First-principles data

SevenNet-0 (machine-learned potential) predicts that VFe5C2 [P21] has a K$_{0}$ of 182 GPa.
BLYP predicts that the (010) surface of Cd4S3Te [Cm] (6.4 Å film) has an electron affinity (EA) of 3.6 eV.
HSE03+SOC predicts that the (100) face of barium magnesium germanide BaMg$_{2}$Ge$_{2}$ [I4/mmm, #139] (6.9 Å thick film) has a calculated electronic band gap of 0.0 eV.
DFT-LDA predicts that a neutral I vacancy (VI) in Rb$_{2}$TeBr$_{4}$I$_{2}$ [I4/m, #87] (36 atoms per supercell, pure elements as reference) (remark: doubtful: it includes the strain energy of another functional's geometry) has a ΔE$_{f}$ of 1.7 eV.
HSE03 gives pyrochlore Lu$_{2}$Ge$_{2}$O$_{7}$ [Fd$\bar{3}$m, #227] a median energy of optical transitions of 11.27 eV.
HSE gives orthorhombic EuF$_{3}$ a calculated E$_{LUMO}$ − E$_{HOMO}$ of 4.998 eV and a maximum spin magnetic moment on a single atom of 5.948 Bohr magnetons.
DFT-LDA gives Sc$_{6}$InAl$_{5}$ intermetallic [C2/m, #12] a mean density of states in a window of roughly ±0.4 eV centred on E$_{F}$ of 0.579 states/eV per atom.
HSE predicts that CoCu6Al [R-3m] has a total magnetic moment per atom of 0.2 μB per atom.
r²SCAN gives an Ir dopant on a Cu site (IrCu) in η-Ti$_{4}$Cu$_{2}$O (on 1 of 8 sublattice sites) an a-axis length of 11.42 Å, an average bond length at the dopant site (12 nearest neighbors) of 2.737 Å and a lattice volume change on a per-atom basis of 0.829 %.
HSE gives the (010) face of VPd$_{6}$Cu$_{5}$ intermetallic [Cmmm, #65] (5.8 Å thick film) a mean density of states in a window of roughly ±0.2 eV centred on E$_{F}$ of 0.402 states/eV per atom.
GGA-PBEsol gives a neutral Al vacancy in La2CuAl3 [P63/mmc] (36-atom cell, from the pure elements) a ΔE$_{f}$ of 2.0 eV.
HSE predicts that neutral In on the Bi site (InBi) in CaIn$_{2}$Bi intermetallic [P4/mmm, #123] (periodic cell with 32 atoms) has a mean density of states in a window of roughly ±0.4 eV centred on E$_{F}$ of 0.392 states/eV per atom.
LDA+U predicts that a Pb dopant on a Tl site (PbTl) in HCuTlSeO$_{5}$ [P2$_{1}$/m, #11] (on 1 of 4 sublattice sites) (remark: not the ground state) has a net magnetic moment of the simulation cell (spin only) of 3 Bohr magnetons and a maximum spin magnetic moment on a single atom of 0.639 Bohr magnetons.
r²SCAN gives Sb substituting for Ge in Nb5BGe3 [P63/mcm] (16.7% Sb) an a-axis length of 7.810 Å, a lattice parameter c of 5.373 Å, an average bond length at the dopant site (13 nearest neighbors) of 2.969 Å and a lattice volume change on a per-atom basis of 2.456 %.
PBEsol+DMFT predicts that the strontium manganese silicide SrMnSi [P4/nmm, #129] has a maximum long-time d-shell magnetic moment in the paramagnetic phase of 2.099 Bohr magnetons and a maximum short-time (τ = 0) d-shell moment of 2.701 Bohr magnetons.
GGA-PBEsol gives the (001) surface of Ta4NbC5 [I4/m] (4.4 Å film) an electron work function of 3.4 eV.
r²SCAN predicts that an Y dopant on a Hf site (YHf) in Hf$_{2}$TiSe$_{4}$Te$_{2}$ [C2/m, #12] (on 1 of 6 sublattice sites) has a mean density of states in a window of roughly ±0.4 eV centred on E$_{F}$ of 0.227 states/eV per atom.
r²SCAN predicts that a Fe dopant on a Cu site (FeCu) (site 2 of 4) in Pt$_{2}$Cu$_{3}$ intermetallic [P4/mmm, #123] (Fe doping level: 8.33%) has a mean density of states in a window of roughly ±0.4 eV centred on E$_{F}$ of 0.521 states/eV per atom, a spin polarization near the Fermi level of -6.15 %, a net magnetic moment of the simulation cell (spin only) of 4.191 Bohr magnetons and a maximum spin magnetic moment on a single atom of 3.507 Bohr magnetons.
r²SCAN gives ordered Hf$_{0.125}$Zr$_{1.875}$S [P3m1, #156] a mean density of states in a window of roughly ±0.4 eV centred on E$_{F}$ of 0.470 states/eV per atom.
SevenNet-l3i5 (machine-learned potential) predicts that Ni substituting for Cu (2-fold site) in CuSbS2 [P-1] (1 in 8) has a substitutional energy of -0.4 eV.
HSE predicts that Sr$_{4}$Zn$_{2}$Sb$_{3}$P [Cm, #8] has a calculated electronic band gap of 0.7 eV.
r2SCAN+rVV10 predicts that neutral Ti on the Mo site (TiMo) (next to 5 S and 1 Se) in TiMoS$_{2}$Se$_{2}$ [Pm, #6] (24 atoms per supercell, pure elements as reference) has a ΔE$_{f}$ of -0.8 eV.
TASK gives Sb substituting for S (site 1 of 4) in AgHgPS4 [Pc] (1 in 16) a net magnetic moment of the simulation cell (spin only) of 1 Bohr magnetons and a maximum spin magnetic moment on a single atom of 0.325 Bohr magnetons.
DD-RSH-CAM predicts that Na$_{2}$LiBa$_{3}$SbBi$_{2}$ [Amm2, #38] has a calculated electronic band gap of 1.1 eV.